Computed values

compound, symmetry, case, theory, remark, result
amorphous indium-gallium oxide (2:1 In:Ga), -, "O atom (bonded to 1 In and 2 Ga; 3.32 Å from the defect) at interstitial H (charge -1; as a hydroxyl; nearest metals Ga at 2.6 Å, In at 2.7 Å, In at 2.7 Å, In at 2.8 Å and Ga at 3.0 Å)", HSE06 on r2SCAN geometries, "such values missed their lab check; a learned potential made the glass; it may ionize in a larger cell; metals trap two of the electrons, and in HSE06 such forms are almost never as stable as charge +1", quadrupole coupling C_Q of ¹⁷O 6.17 MHz
rutile SnO2, P42/mnm, "Ni on Sn's site, charge -2, spin 1, about D2h symmetry, nucleus: Sn with 6 O at 1.99 to 2.09 Å, 3.67 Å from the atom with the most spin, mean of 4 alike", PBEsol on HSE06 geometries, not a gapped ground state in this method, net spin on the atom (in its Voronoi cell) -0.001 electrons